First-principles data

According to DFT-r2SCAN, ThSi2-type Si2Y (space group I41/amd) has an enthalpy of formation of -0.57 eV atom⁻¹.
According to r²SCAN+rVV10, AuRbTe3U (space group Cmcm) has an enthalpy of formation of -0.94 eV atom⁻¹.
At the r²SCAN+rVV10 level, Au2Se2Sr (space group I41/amd) shows an enthalpy of formation of -0.93 eV atom⁻¹.
According to DFT-r2SCAN, O6Pb4Ti (space group Cc) has an enthalpy of formation of -1.74 eV atom⁻¹.
At the DFT-r2SCAN level, BeS2Zn (space group Pna21) shows an enthalpy of formation of -1.09 eV atom⁻¹.
At the r²SCAN+rVV10 level, Cu2MgSnTe4 (space group I-4) shows an enthalpy of formation of -0.35 eV atom⁻¹.
According to DFT-r2SCAN, cubic HfO8W2 has an enthalpy of formation of -2.68 eV atom⁻¹.
According to r²SCAN+U, T′-La4Ni3O8 has an enthalpy of formation of -2.72 eV atom⁻¹.
According to DFT-r2SCAN, CuPd2F6 (space group P42/mnm) has an enthalpy of formation of -1.53 eV atom⁻¹.
At the DFT-r2SCAN level, BiO4Te (space group C2) shows an enthalpy of formation of -1.23 eV atom⁻¹.
According to DFT-r2SCAN, BaO6SrZr2 (space group Cmmm) has an enthalpy of formation of -3.57 eV atom⁻¹.
According to r²SCAN+rVV10, Nb2O5 (space group P21/m) has an enthalpy of formation of -2.86 eV atom⁻¹. In experiments on Nb2O5 (phase not stated), the formation enthalpy is -1940 kJ/mol, or -2.872 eV/atom.
According to DFT-r2SCAN, Al2(PO4)(OH)3 (space group C2/m) has an enthalpy of formation of -2.35 eV atom⁻¹.
At the r²SCAN+U level, MoO4Sr2 (space group Pbca) shows an enthalpy of formation of -2.77 eV atom⁻¹.
According to DFT-r2SCAN, F6O4PbZr3 (space group Fm-3m) has an enthalpy of formation of -3.65 eV atom⁻¹.
At the DFT-r2SCAN level, α-quartz-type BeF2 shows an enthalpy of formation of -3.50 eV atom⁻¹. Experiment gives it a formation enthalpy of -1026.8 kJ/mol, or -3.5474 eV/atom (quartz type, 298 K).
At the DFT-r2SCAN level, half-Heusler BiNiY shows an enthalpy of formation of -0.76 eV atom⁻¹.
According to r²SCAN+rVV10, KPrS4Si (space group P21) has an enthalpy of formation of -1.66 eV atom⁻¹.
At the DFT-r2SCAN level, Na2ZnGeO4 (space group Pc) shows an enthalpy of formation of -1.89 eV atom⁻¹.
According to DFT-r2SCAN, FeS5Th2 (space group C2/c) has an enthalpy of formation of -1.85 eV atom⁻¹.
According to DFT-r2SCAN, MgPt(BO3)2 (space group R-3) has an enthalpy of formation of -2.13 eV atom⁻¹.
At the r²SCAN+U level, inverse weberite MnFeF5·2H2O shows an enthalpy of formation of -2.01 eV atom⁻¹.
According to r²SCAN+rVV10, ZnBeTe2 (space group P-4m2) has an enthalpy of formation of -0.48 eV atom⁻¹.
According to r²SCAN+rVV10, Ga2Te5 (space group C2/m) has an enthalpy of formation of -0.28 eV atom⁻¹.
At the DFT-r2SCAN level, As2BaF22Xe5 (space group Fmmm) shows an enthalpy of formation of -1.69 eV atom⁻¹.
At the r²SCAN+rVV10 level, BBe2F2H4NO3 (space group R3) shows an enthalpy of formation of -2.09 eV atom⁻¹.
At the r²SCAN+rVV10 level, tetragonal InTe2Tl shows an enthalpy of formation of -0.48 eV atom⁻¹.
According to DFT-r2SCAN, CuMo3S4 (space group P-1) has an enthalpy of formation of -0.71 eV atom⁻¹.
At the r²SCAN+U level, CaCo3O14P4 (space group P21/c) shows an enthalpy of formation of -2.38 eV atom⁻¹.
At the r²SCAN+rVV10 level, Ag2Cs2S4Ti (space group P42/mcm) shows an enthalpy of formation of -1.20 eV atom⁻¹.
At the DFT-r2SCAN level, Al2O12P3Rb3 (space group Cmc21) shows an enthalpy of formation of -2.72 eV atom⁻¹.
At the DFT-r2SCAN level, As4CaFe4Rb (space group P4/mmm) shows an enthalpy of formation of -0.47 eV atom⁻¹.